First-principles data

monoclinic hafnium dioxide [P21/c, No. 14], Ru at an interstitial site, charge +1, spin 1/2, about Ci symmetry, nucleus: Ru with 4 O at 2.06 to 2.07 Å and 2 Hf at 2.52 Å, part of the defect and with the most spin; PBEsol on HSE06 geometries (remark: not checked against measurements); quadrupole coupling eQVzz/h of ¹⁰¹Ru 159 MHz